Calculated properties

formula  case  theory  remark  result
clean Ir(111) surface  C atom (bonded to 3 H and C; one of 3 alike) of intact adsorbed tBuNH2, surface concentration Γ = 0.98 nm⁻²  r2SCAN+rVV10  -  shortest C–H bond length 1.09 Å; longest C-H bond distance 1.10 Å; bonded C–C distance 1.52 Å; z − z(top heavy atom of the adsorbate-free surface) 3.3 Å
ZrO2(-111) (monoclinic, clean surface)  C atom (bonded to 3 H and In; C-In 2.19 Å) of intact adsorbed InMe3, surface concentration Γ = 0.75 nm⁻²  r2SCAN+rVV10  -  shortest C–H bond length 1.09 Å; longest C-H bond distance 1.10 Å; z − z(top heavy atom of the adsorbate-free surface) 1.8 Å
clean Cu(111) surface  C atom (bonded to 3 H and C; 3.5 Å above the adsorbate-free surface's top heavy atom; one of 2 alike) of intact adsorbed dicobalt hexacarbonyl tert-butylacetylene, surface concentration Γ = 0.67 nm⁻²  r2SCAN+rVV10  partly dissociated, with a bond stretched by over 18%  shortest C–H bond length 1.09 Å; longest C-H bond distance 1.10 Å; bonded C–C distance 1.53 Å
OH/H-terminated Ge(100)-(2×1) (one of each per dimer, all OH on the same side of the dimer row)  C atom (in C2H6Al; bonded to 3 H and Al; one of 2 alike) of the adsorbed product of the step O-H* + AlMe3 → O-AlMe2* + CH4, surface concentration Γ = 0.78 nm⁻²  r2SCAN+rVV10  the product may have lower forms  shortest C–H bond length 1.09 Å; longest C-H bond distance 1.10 Å; carbon–aluminum bond length 1.96 Å; z − z(top heavy atom of the adsorbate-free surface) 2.6 Å
Ru(0001) slab with an ordered (2×2) overlayer of O adatoms in threefold hcp positions (¼ monolayer)  C atom (in a molecule with no bond to the surface; bonded to 3 H and O) of intact adsorbed SiMe3(OMe), surface concentration Γ = 0.99 nm⁻²  r2SCAN+rVV10  -  shortest C–H bond length 1.09 Å; longest C-H bond distance 1.10 Å; carbon–oxygen bond length 1.43 Å; z − z(top heavy atom of the adsorbate-free surface) 1.9 Å
hydroxylated wurtzite ZnO(0001) surface with 5.6 OH per nm² in bridge sites  C atom (in C2H5Zn; bonded to 3 H and C) of reacted ZnEt2 (split into C2H5Zn (on O) and C2H5 (on Zn)), surface concentration Γ = 0.92 nm⁻²  r2SCAN+rVV10  the slab has an unscreened polarization field; other products may be lower  shortest C–H bond length 1.09 Å; longest C-H bond distance 1.10 Å; bonded C–C distance 1.53 Å; z − z(top heavy atom of the adsorbate-free surface) 3.8 Å
clean Ti(0001) surface  C atom (in C2H6N; bonded to 3 H and N, and to 2 Ti of the surface) of reacted SiMe2(NMe2)2 (split into C4H10NSi (on Ti), 2 × H (on Ti) and C2H6N (on Ti)), surface concentration Γ = 0.84 nm⁻²  r2SCAN+rVV10  other products may be lower  shortest C–H bond length 1.09 Å; longest C-H bond distance 1.18 Å; carbon–nitrogen bond length 1.43 Å; min. C-Ti bond length (to surface) 2.50 Å; d_max(C–Ti) to the surface 2.66 Å; z − z(top heavy atom of the adsorbate-free surface) 2.1 Å